Computed values

Cd3ZnSe4 [P3m1]
functional: PW91
volume: 28.0 Å^3/atom

Ge2SiN4 [No. 9], -0.75% biaxial strain in the (001) plane
functional: DFT (PBEsol)
volume: 10.6 Å^3/atom

ordered LiNb0.5Ta0.5O3 [No. 146]
functional: SevenNet-l3i5 (machine-learned potential)
volume: 11.7 Å^3/atom

ZrPbSi2Ge4 [No. 6]
functional: DFT (PBE)
volume: 22.9 Å^3/atom